DFT (PBEsol) predicts that a Si-for-Ge substitution (site 5 of 5) in Sn6CGe5 (P1) (1/10 substitution) has a substitutional energy of 0.20 eV.

PET-OMat-S (machine-learned potential) predicts that a C-for-B substitution in CaInB2O6 (R-3) (1/8 substitution) has a substitutional energy of 0.72 eV.

r2SCAN meta-GGA predicts that a Cu-for-Cr substitution in WCrMn4 (F-43m) (1/4 substitution) (remark: doubtful: the cell isn't fully relaxed) has a substitutional energy of -0.66 eV.

r2SCAN+SOC predicts that a Cd-for-Nb substitution (12-fold site) in Nb5Te4 (I4/m) (1/15 substitution) has a substitutional energy of 2.31 eV.

LAK gives a Sb-for-Te substitution in K2TeS3 (P2_1/c) (1/4 substitution) (remark: doubtful: it includes the strain energy of another functional's geometry) a substitutional energy of 0.03 eV.

optB88-vdW predicts that a substitutional Li dopant in hcp Al (1/36 substitution) (remark: doubtful: it includes the strain energy of another functional's geometry) has a substitutional energy of -0.48 eV.

HSE06 hybrid DFT gives a Ga-for-Si substitution (site 3 of 5) in VCoNi3Si7 (Amm2) (1/14 substitution) a substitutional energy of 0.10 eV.

r2SCAN meta-GGA predicts that a Ga-for-In substitution in CuAu-type CuInS2 (1/8 substitution) has a substitutional energy of -0.21 eV.

N12 predicts that Hf substituting for Zr in Zr2PdNi3In2 (P-4m2) (1 in 8) (remark: doubtful: it includes the strain energy of another functional's geometry) has a substitutional energy of 0.05 eV.

r2SCAN+rVV10 gives a Pb-for-Sn substitution (site 5 of 5) in Sn5Ge8C (Cm) (1/15 substitution) a substitutional energy of 0.61 eV.

r2SCAN meta-GGA predicts that a Sc-for-Nb substitution (4-fold site) in tetragonal Nb4N3 (1/20 substitution) has a substitutional energy of -0.73 eV.

optB86b-vdW gives a Ta-for-In substitution in B2 PdIn (1/16 substitution) (remark: doubtful: it includes the strain energy of another functional's geometry) a substitutional energy of 1.07 eV.

r2SCAN meta-GGA gives a Si-for-P substitution (site 3 of 4) in In4P2AsSb (Cm) (1/8 substitution) a substitutional energy of 1.59 eV.

DFT (PBEsol) predicts that a Mn-for-Ir substitution (11-fold site) in Ir3Si2 (P-3m1) (1/18 substitution) has a substitutional energy of 1.03 eV.

r2SCAN meta-GGA gives a Si-for-Ge substitution (site 1 of 2) in Al2Ge2O7 (P2_1/m) (1/8 substitution) a substitutional energy of -3.33 eV.

optPBE-vdW predicts that a P-for-Se substitution in stannite Cu2CdSnSe4 (I-42m) (1/16 substitution) (remark: doubtful: it includes the strain energy of another functional's geometry) has a substitutional energy of 0.87 eV.

r2SCAN meta-GGA gives a Bi-for-Mo substitution in wolframite-type NiMoO4 (1/8 substitution) (remark: not the ground state) a substitutional energy of 6.27 eV.

WC gives a Cd-for-In substitution (next to 3 As and 1 P) in In2Ga3PAs4 (Cm) (1/6 substitution) (remark: doubtful: it includes the strain energy of another functional's geometry) a substitutional energy of 0.69 eV.

HSE06 hybrid DFT gives an In-for-Sn substitution in antiperovskite Y3SnC (1/8 substitution) (remark: doubtful: it includes the strain energy of another functional's geometry) a substitutional energy of 0.28 eV.

PET-OMAD-S (machine-learned potential) predicts that a S-for-Se substitution (3-fold site) in a sheet of HfSe3 (1/48 substitution) has a substitutional energy of -0.21 eV.

DFT (PBEsol) gives a Ge-for-Si substitution (site 3 of 3) in La2MnIr3Si4 (C222) (1/12 substitution) a substitutional energy of 0.42 eV.

DFT-LDA gives a Cl-for-F substitution (next to 4 Rb) in Rb3PdF5 (P4/mbm) (1/20 substitution) (remark: doubtful: it includes the strain energy of another functional's geometry) a substitutional energy of 1.82 eV.

DFT-LDA predicts that a Mg-for-In substitution in InBi (P4/nmm) (1/16 substitution) (remark: doubtful: it includes the strain energy of another functional's geometry) has a substitutional energy of -0.30 eV.

HSE06 hybrid DFT gives a Mo-for-Sn substitution in Ti3Sn (Pm-3m) (1/8 substitution) a substitutional energy of 1.26 eV.

r2SCAN+SOC gives a Cu-for-Al substitution in WAl12 (Im-3) (1/48 substitution) (remark: doubtful: it includes the strain energy of another functional's geometry) a substitutional energy of 0.49 eV.

PET-MAD-S 1.6 (machine-learned potential) predicts that a Sc-for-Nb substitution (next to 4 Mo and 4 Rh) in Nb4Mo3Rh (Pmmm) (1/16 substitution) has a substitutional energy of -0.21 eV.

AM05 gives a Mn-for-Ni substitution in Mg2Ni3As (R-3m) (1/12 substitution) (remark: doubtful: it includes the strain energy of another functional's geometry) a substitutional energy of 0.84 eV.

DFT (PBEsol) gives a Mn-for-Cd substitution (site 1 of 6) in Cd8S5SeTe2 (Pmm2) (1/16 substitution) a substitutional energy of 0.62 eV.

HSE06 hybrid DFT gives an Au-for-Ag substitution (site 1 of 2) in TiAg3Zn12 (P4/mmm) (1/6 substitution) a substitutional energy of -0.47 eV.

r2SCAN meta-GGA gives a Si-for-Al substitution in Y2InAlN4 (Pm) (1/4 substitution) (remark: doubtful) a substitutional energy of 1.13 eV.

DFT (PBEsol) gives a Mn-for-Ni substitution (4-fold site) in Ni3S4 (I4_1/amd) (1/12 substitution) a substitutional energy of -0.23 eV.

r2SCAN meta-GGA gives a P-for-Se substitution (site 4 of 4) in 4M-YSeF (1/16 substitution) a substitutional energy of 3.10 eV.